First-principles data

Compound	Space group	Theory	Mean distance between the tungsten site and the 4 closest atoms [Å]
WSc$_{2}$C$_{2}$	No. 15	r²SCAN	2.081